Formula & System & Method & Remark & Result \\
\hline
amorphous ternary oxide containing indium and zinc in a mole ratio of 1 to 3 & Zn atom (with a share of the trapped electrons; neighbours O at 1.95, 2.02 and 2.12 Å; nearest metal Zn at 2.48 Å; 1.62 Å from the defect) at an O vacancy (charge 0; the missing O was bonded to 4 Zn; nearest metals Zn at 1.6 Å, Zn at 1.8 Å, Zn at 1.9 Å, Zn at 2.1 Å and Zn at 3.5 Å) & r²SCAN & not checked against measurements; a learned potential made the glass; with the core hole its sign may differ & initial-state Zn 1s binding-energy shift (relative to its element's mean in the defect-free film) 0.80 eV; initial-state Zn 1s binding-energy shift (relative to the same atom without the defect) 1.11 eV \\
reaction Rh(MeCp)(chd)* + O* → Rh(cyclo[C(CH2)CHCHCHCH])(chd)* + OH* on Rh(111) & chd: 1,3-cyclohexadiene & harmonic transition-state theory on r2SCAN+rVV10//rev-vdW-DF2 & the same calculation in rev-vdW-DF2 missed its lab check on barriers; an adsorbate's ring lies on the surface, and has nearly left its metal; the slab's lower magnetic state isn't used & log10 of the backward rate constant in s⁻¹ (300 °C, per site at unit coverages) -14.6 \\
rs-AlN with 16.7 cation% Fe & stress-free, one quasi-random Al40Fe8N48 cell & DFT-LDA & not checked against measurements; an electronic state is unsure & lattice constant a 3.997 Å \\
the reaction Al(N(CH3)2)(acac)* → Al(acac)* + N(CH3)2* on Al-terminated Ni2Al3(10-11) & acac: acetylacetonate & r2SCAN+rVV10//rev-vdW-DF2 & this method puts whole depositions too far uphill & reaction energy (each species adsorbed separately) 0.34 eV \\
Pt_Si–H complex near the Si(001)/Si$_{4}$O$_{5}$N$_{2}$ interface & 3.4 Å into the Si from interface 1 & HISS & one site in one model; not checked against measurements & transition level above valence band of Si (+1/0) 0.36 eV; transition level above valence band of Si (0/-1) 0.76 eV \\
the product complex of the gas-phase ligand exchange VOCl3 + Al(C2H5)3 → VO(C2H5)Cl2 + Al(C2H5)2Cl & singlet & ωB97X-D3(BJ) & - & Al-Cl distance (bond that the reaction forms) 2.17 Å; Al-Cl Mayer bond order (bond that the reaction forms) 0.98 \\
HCOOH(ads) → HCO(ads) + OH(ads) on O-covered Mo(110), initial O coverage 6.2 atoms nm⁻² & 1.12 nm² cell & harmonic transition-state theory on r2SCAN+rVV10//rev-vdW-DF2 & the same calculation in rev-vdW-DF2 missed its lab check on clean surfaces' barriers; the layer rearranges into a higher form than its reference, and a lower one may exist & log10 of the forward rate constant in s⁻¹ (200 °C) 9.8; log10 of the forward rate constant in s⁻¹ (300 °C) 10.4; log10 of the forward rate constant in s⁻¹ (400 °C) 10.8; log10 of the backward rate constant in s⁻¹ (300 °C, per site at unit coverages) -3.1 \\
Si-C scission of SiF$_{3}$-CH$_{2}$NH$_{2}$ by OH⁻ in water, modelling a low-k film before or after plasma exposure & 3 further explicit waters, etchant at 1 mol/L, an alternative to the lowest path found, associative path & PBE0-D3(BJ)/SMD//B3LYP-D4 & this method missed its lab check & Gibbs energy barrier at 25 °C (largest rise from the reactants or any minimum reached first) 130.2 kJ/mol \\